First-principles data

compound, system, method, remark, transition level above valence band of monoclinic HfO2 (0/-1) [eV]
Mg on Hf's site near the interface of monoclinic HfO2(001) on amorphous SiO2, "depth 1.2 Å into m-HfO2 measured from interface 2, 7 O neighbours", r²SCAN, one site in one model; involves a charge at which the stack's own anions bond to each other; the same calculation in HSE06 missed its lab check, 0.72